Computed values

formula, method, result
hexagonal Nb2AlC (10-10)/rhombohedral BaTiF6 (11-20) stack, r²SCAN+rVV10, minimum distance across the interface d_min 2.15 Å; dipole-induced potential shift at the interface -0.489 eV
trigonal Ta2C (10-10)/orthorhombic TlAgTe (100) stack, r²SCAN+rVV10, minimum distance across the interface d_min 2.31 Å; dipole-induced potential shift at the interface -0.0900 eV
"I4/mmm Gd2BiO2(001) on Fm-3m NaCl(100), fit 2", r²SCAN+rVV10, minimum distance across the interface d_min 3.55 Å; dipole-induced potential shift at the interface 0.139 eV
Fm-3m BaSe(100) on Fd-3m Si(111), r²SCAN+rVV10, minimum distance across the interface d_min 2.45 Å
cubic Pb (111)/hexagonal GaN (10-10) stack, r²SCAN+rVV10, minimum distance across the interface d_min 2.44 Å; dipole-induced potential shift at the interface -0.723 eV
tetragonal TaAs (101)/hexagonal AlN (10-10) stack, r²SCAN+rVV10, minimum distance across the interface d_min 1.96 Å; dipole-induced potential shift at the interface 0.985 eV
tetragonal In (101)/cubic Cu3TaSe4 (110) stack, r²SCAN+rVV10, minimum distance across the interface d_min 2.65 Å; dipole-induced potential shift at the interface 0.149 eV
"Im-3m Fe(110) on P4/nmm BiOCl(001), fit 2", r²SCAN+rVV10, minimum distance across the interface d_min 2.36 Å; dipole-induced potential shift at the interface 0.545 eV
"cubic LaZn (111)/hexagonal AlN (0001)B stack, coincidence cell 3", r²SCAN+rVV10, minimum distance across the interface d_min 2.13 Å
P3121 GeO2(10-10) on Cmc21 Zn2PN3(100), r²SCAN+rVV10, minimum distance across the interface d_min 1.85 Å
cubic C (111)/trigonal CaMg2As2 (0001) stack, r²SCAN+rVV10, minimum distance across the interface d_min 2.05 Å
hexagonal WN (10-12)/cubic CaS (100) stack, r²SCAN+rVV10, minimum distance across the interface d_min 2.41 Å; dipole-induced potential shift at the interface 1.53 eV
cubic Pt (100)/cubic InAs (100) stack, r²SCAN+rVV10, minimum distance across the interface d_min 2.41 Å; dipole-induced potential shift at the interface 0.241 eV
P-6m2 TaN(10-10) on P21/c HfO2(11-1), r²SCAN+rVV10, minimum distance across the interface d_min 2.03 Å; dipole-induced potential shift at the interface 0.118 eV
cubic Th (111)/hexagonal CaTa4O11 (11-20) stack, r²SCAN+rVV10, minimum distance across the interface d_min 2.23 Å; dipole-induced potential shift at the interface -0.809 eV
cubic Au (111)/rhombohedral NdAlO3 (11-20) stack, r²SCAN+rVV10, minimum distance across the interface d_min 2.36 Å; dipole-induced potential shift at the interface 0.725 eV
cubic NdCd (110)/cubic ZnS (110) stack, r²SCAN+rVV10, minimum distance across the interface d_min 2.89 Å; dipole-induced potential shift at the interface -0.809 eV
hexagonal WC (10-10)/cubic BAs (110) stack, r²SCAN+rVV10, minimum distance across the interface d_min 1.60 Å; dipole-induced potential shift at the interface 1.16 eV
"cubic ScRh3 (100)/cubic ZnS (100) stack, coincidence cell 2", r²SCAN+rVV10, minimum distance across the interface d_min 2.25 Å; dipole-induced potential shift at the interface -1.53 eV
cubic HfW2 (100)/triclinic HfZrO4 (001) [baddeleyite (001)] stack, r²SCAN+rVV10, minimum distance across the interface d_min 2.08 Å; dipole-induced potential shift at the interface -0.134 eV
rhombohedral Ni3C (01-12)/tetragonal GeO2 (100) stack, r²SCAN+rVV10, minimum distance across the interface d_min 1.86 Å; dipole-induced potential shift at the interface -1.03 eV
R-3m Sb(0001) on P42/mnm SnO2(101), r²SCAN+rVV10, minimum distance across the interface d_min 2.39 Å; dipole-induced potential shift at the interface -1.62 eV
hexagonal Sc5Si3 (0001)/trigonal La2O3 (0001) stack, r²SCAN+rVV10, minimum distance across the interface d_min 2.02 Å; dipole-induced potential shift at the interface 1.41 eV
"tetragonal MoSi2 (101)/hexagonal AlN (0001)B stack, coincidence cell 3", r²SCAN+rVV10, minimum distance across the interface d_min 1.80 Å
cubic YSb (100)/cubic KCl (100) stack, r²SCAN+rVV10, minimum distance across the interface d_min 3.04 Å; dipole-induced potential shift at the interface 2.41 eV
cubic HfW2 (110)/cubic AlSb (110) stack, r²SCAN+rVV10, minimum distance across the interface d_min 2.65 Å; dipole-induced potential shift at the interface -0.0496 eV
"cubic Cu (111)/cubic ZnS (111)B stack, coincidence cell 4", r²SCAN+rVV10, minimum distance across the interface d_min 2.30 Å; dipole-induced potential shift at the interface -0.808 eV
tetragonal Zr3Te (110)/cubic AlAs (110) stack, r²SCAN+rVV10, minimum distance across the interface d_min 2.70 Å; dipole-induced potential shift at the interface -0.629 eV
monoclinic MoTe2 (001)/trigonal MgI2 (0001) stack, r²SCAN+rVV10, minimum distance across the interface d_min 4.00 Å; dipole-induced potential shift at the interface 0.165 eV
hexagonal Nb2GaC (0001)/orthorhombic MgSiN2 (010) stack, r²SCAN+rVV10, minimum distance across the interface d_min 2.05 Å; dipole-induced potential shift at the interface 1.45 eV
"trigonal SiTe2 (01-11)/cubic Li2Se (111) stack, coincidence cell 2", r²SCAN+rVV10, minimum distance across the interface d_min 2.86 Å; dipole-induced potential shift at the interface 0.0967 eV
cubic Pd (100)/4H SiC (11-20) stack, r²SCAN+rVV10, minimum distance across the interface d_min 2.06 Å; dipole-induced potential shift at the interface -0.181 eV